Compound; Symmetry; Functional; Result
cubic MnRb2F6; -; GW (G₀W₀@r2SCAN); calculated band gap 7.22 eV
Lu2CaS4; Pnma; DFT-r2SCAN; formation energy -2.38 eV/atom